Compound & Symmetry & Case & Functional & Remark & Result \\
\hline
non-crystalline Ga-Zn oxide of metal composition Ga:Zn = 2:1 & - & O atom (bonded to 2 Ga and 1 Zn; 2.91 Å from the defect) at an O vacancy holding one H (charge -1; as H on metal; the missing O was bonded to 2 Ga and 2 Zn; nearest metals Ga at 1.8 Å, Zn at 2.1 Å, Zn at 2.1 Å, Ga at 2.4 Å and Ga at 3.3 Å) & r2SCAN meta-GGA & such values missed their lab check; a learned potential made the glass; metals trap two of the electrons; includes a lasting rearrangement of the glass & quadrupole coupling C_Q of ¹⁷O 5.80 MHz; field-gradient asymmetry η 0.52 \\
one S atom on free-standing monolayer h-BN with a Stone-Wales defect & - & the relaxed defect's two sides differ, and one is called the upper & transition-state theory on rev-vdW-DF2 on r²SCAN+rVV10 geometries & not checked against measurements; bonds of the sheet break open; new bonds form within the sheet; leaves out a step that changes one of the sheet's bonds; the atom heals the defect; only between two bound sites, not for getting free; rough, by a factor of ten or more; no tunnelling & log10 of the rate of crossing the barrier through the sheet in s⁻¹ (from where it lands from above, 25 °C) -22.1; log10 of the rate of crossing the barrier through the sheet in s⁻¹ (from where it lands from above, 400 °C) -2.9 \\
V_O–2F complex near the HfO2/Ge(001) interface & - & depth 0.4 Å into a-HfO2 above interface 1, the upper Ge(001) face & HSE06 hybrid DFT & one site in one model; a metastable level; includes a wider rearrangement of the stack; this method missed its lab check & transition level above valence band of Ge (-1/-2) 0.62 eV \\
an S vacancy with added H near the interface of amorphous Al2O3 on monolayer MoS2 & - & 1.5 Å into the monolayer MoS2 from interface 1 & HSE06+D3(BJ) & one site in one model; the passivant doesn't stay bonded at the defect; its depth differs with its charge & net spin moment (charge state +1) 0.00 μB; length of the H atom's shortest bond, to O (charge state +1) 0.965 Å; intrinsic atomic orbital (IAO) charge of the H atom (charge state +1) 0.42 e \\
amorphous InGaZnO4 of low density (4.75 g/cm³) & - & O vacancy with one H 3.6 Å away (charge 0; as H on metal; the missing O was bonded to 1 In, 2 Ga and 1 Zn; the metals nearest to the vacant site are Ga at 1.8 Å, Zn at 2.7 Å, Ga at 3.0 Å, Ga at 3.4 Å and Ga at 3.7 Å) & LAK on r²SCAN geometries & not checked against measurements; a learned potential made the glass; this form is never the stable one in HSE06 & standard deviation of the whole ESR pattern from In, Ga and H hyperfine splittings 173.9 mT; standard deviation of the whole ESR pattern from In, Ga and H hyperfine splittings (without the nucleus that adds most) 3.3 mT; participation ratio of the spin (as a share of a cell of about 170 atoms) 0.017 \\
Hf0.5Zr0.5O2, tetragonal, S.G. P42/nmc, cation sites 6.25% Y and 3.12% W & - & relaxed lattice parameters and positions (zero stress), one Zr15Hf14Y2WO64 SQS, no configurational averaging & DFT-LDA & not checked against measurements & mean optical permittivity 5.41 \\
single In atom on freestanding 1T-ZrS2 monolayer with two S vacancies at nearest sites on opposite faces & - & at the top of the penetration barrier & r²SCAN+rVV10 & - & shortest In-S distance 2.83 Å \\
an O vacancy holding one H in amorphous In-Ge oxide (In:Ge = 5:1) & - & mean over sites & HSE06 hybrid DFT & a learned potential made the glass; not checked against measurements; leaves out levels buried in the valence band, so may be too shallow; some of its traps are shallow in r2SCAN, and may ionise in a larger cell & filled Kohn-Sham defect level relative to the conduction band minimum (charge -1) -0.64 eV \\
reaction 5 Ti(CH3CH(CH3)O)4(g) + 3 SiH4(g) → Ti5Si3(s) + 20 CH3C(CH3)O(g) + 16 H2(g) & - & - & optB88-vdW//rev-vdW-DF2 & this method missed its lab check, putting depositions too far uphill & electronic reaction energy 30.94 eV; reaction free energy with each gas at 1 bar (200 °C) 7.10 eV; reaction free energy with each gas at 1 bar (300 °C) 2.90 eV; reaction free energy with each gas at 1 bar (400 °C) -1.31 eV \\
non-crystalline In-Ga oxide of metal composition In:Ga = 1:2 & - & O atom (bonded to 1 In and 2 Ga; 1.95 Å from the defect) at interstitial H (charge -1; as a hydroxyl; nearest metals Ga at 2.5 Å, In at 2.7 Å, Ga at 2.8 Å, Ga at 3.0 Å and In at 3.1 Å) & r2SCAN meta-GGA & such values missed their lab check; a learned potential made the glass; metals trap two of the electrons, and in HSE06 such forms are almost never as stable as charge +1 & quadrupole coupling C_Q of ¹⁷O 4.82 MHz; field-gradient asymmetry η 0.45 \\
isolated Sn adatom on Co(0001) at an A step (square microfacet) & - & - & RPBE & - & distance to the nearest Co atom (at the step's foot) 2.64 Å; Bader charge (at the step's foot) 0.23 e; magnitude of its Hirshfeld spin moment (at the step's foot) 0.19 μB \\
tetragonal (P42/nmc) Hf0.75Zr0.25O2 with uncompensated vacancies on 6.25% of the O sites & - & stress-free, one quasi-random Hf24Zr8O60 cell & r2SCAN meta-GGA & the same calculation in r2SCAN+rVV10 missed its lab check; the tetragonal cell has distorted in this method & energy relative to the polar Pca21 phase 49.0 meV per formula unit \\
ZrSi2 & Cmcm & freestanding [100]-oriented nanowire, 1.32 nm in diameter,, modeled as a periodic Zr10Si20 cell of 30 atoms & r2SCAN meta-GGA & this method missed its lab check on elements' work functions; partly reconstructed from the ideal cut & work function 4.24 eV \\
gas-phase dissociation AlMe2(iPr-amd)⁺ → AlMe2⁺ + iPr-amd & - & iPr-amd: N,N'-diisopropylacetamidinato & ωB97M-V//ωB97X-D3(BJ) & not checked against measurements & dissociation energy at 0 K 3.81 eV \\
bare InP(110) & - & band of the symmetric C-H stretch of CH3 bonded to N (one mode per cell) at the reacting site after the step SiMe3(NMe2) → SiMe3* + NMe2*, simulation cell of 1.5 nm² & r²SCAN+rVV10 & the product may have lower forms & mean length of the stretching bonds 1.104 Å; Cartesian force constant between the bond's two atoms (along the bond) 26.3 eV/Å² \\
reaction Ir(MeCp)(cod)* + O* → Ir(MeCp)* + cyclo[CH(O)CH2CH2CHCHCH2CH2CH]* on Ir(111) precovered with 7.4 O per nm² & - & 1.61 nm² cell, cod: 1,5-cyclooctadiene & harmonic transition-state theory on r²SCAN+rVV10//rev-vdW-DF2 & the same calculation in rev-vdW-DF2 missed its lab check on clean surfaces' barriers; includes a transfer of charge that depends on the cell, and is probably overstated; DFT didn't follow the whole path; may be too fast, as any rise to the separated fragments isn't counted & log10 of the forward rate constant in s⁻¹ (200 °C, per site at unit coverages) -11.6; log10 of the forward rate constant in s⁻¹ (300 °C, per site at unit coverages) -7.1; log10 of the forward rate constant in s⁻¹ (400 °C, per site at unit coverages) -4.0 \\
4H-SiC & P6_3mc & pair made of beryllium at the silicon position and sulfur at the carbon position, 4H host, Si-sublattice h site and C-sublattice k site, +1 charge state, spin-1/2, near-C1 symmetry & r²SCAN on HSE06 geometries & - & net spin on all the Be atoms 0.05 electrons; net spin on all the C atoms 0.89 electrons; net spin on all the S atoms 0.02 electrons; net spin on all the Si atoms 0.03 electrons \\
glassy Y2O3 & - & one He atom, at one cell's bottleneck, in a ring of 4 Y and 4 O atoms, centred 2.01 Å from the nearest atom of the undisturbed glass, closest contact He to O 2.20 Å, at the transition state & r²SCAN+rVV10 & a learned potential made the glass & harmonic wavenumber of the guest with the glass held still (highest mode) 590 cm-1; harmonic wavenumber of the guest with the glass held still (2nd highest mode) 240 cm-1 \\
bare Ta(110) & - & Cl atom (bonded to Mo) of intact adsorbed MoCl5, coverage 0.81 per nm² & r²SCAN on r²SCAN+rVV10 geometries & at best metastable, as a reacted form is lower; a charge-transfer final state, so the main line may lie higher & Bader charge of Cl (with the core hole, counting its charge) 0.00 e; adsorbate's gain of Bader electrons with the core hole (which overstates the charge transfer) 0.82 \\
entrance-channel complex of the gas-phase Ru(CH2CHCH2)2 + N2H4 → Ru(CH2CHCH2)2(NH2)2 oxidative addition & - & spin multiplicity 1 & r²SCAN-D4//ωB97X-D3(BJ) & not checked against measurements & enthalpy at 298 K relative to the separated reactants -107.9 kJ/mol \\
CoSi2 & Fm-3m & randomly distributed substitutional Pt on Co sites, mean over directions with stationary atoms, defect-to-lattice-site ratio 12.1:100, or 36% of the cobalt positions & r²SCAN + Kubo-Greenwood on PBEsol geometries & the extrapolation to zero broadening is over 20% unsure & residual resistivity 12.7 μΩ cm; residual resistivity per defect concentration 1.1 μΩ cm per % of sites \\
amorphous In-Ga-Zn oxide (In:Ga:Zn = 1:1:4) & - & Zn atom (bonded to 4 O; 3.68 Å from the defect) at an O vacancy holding two H (charge +2; as one H on metal and a hydroxyl; the missing O was bonded to 2 In and 2 Zn; nearest metals In at 1.9 Å, Zn at 2.1 Å, Zn at 2.2 Å, Ga at 3.1 Å and In at 3.2 Å) & HSE06 on r²SCAN geometries & such values missed their lab check; a learned potential made the glass & quadrupole coupling C_Q of ⁶⁷Zn 17.8 MHz \\
α-Ga2O3 (R-3c) with a 6.25% Nb fraction on the Ga sublattice (2.6×10²¹ cm⁻³) & - & regularly spaced neutral dopants, constrained to the pristine r2SCAN cell, no SO coupling & TASK on r²SCAN geometries & not checked against measurements & mean energy of the minority-spin Nb d level in the conduction band (above the valence band edge) 7.17 eV; bottom of the minority-spin Nb d level in the conduction band (above the valence band edge) 6.64 eV; top of the minority-spin Nb d level in the conduction band (above the valence band edge) 7.72 eV; filling of the minority-spin Nb d level in the conduction band 0.0 %; share on Nb of the minority-spin Nb d level in the conduction band 70 % \\
interstitial H near the interfaces of the HfO2/SiO2 stack on Si(110) & - & 0.1 Å into the Si from interface 1, the upper (110) face of Si against SiO2, bonded to 1 O at charge +1, bonded to 1 Si at charge -1, Fermi level at the VBM of Si, against H2 molecules & HSE06 hybrid DFT & one site in one model; its rebonding leaves an atom further out short of a bond; not checked against measurements & formation energy (charge 0) 1.19 eV \\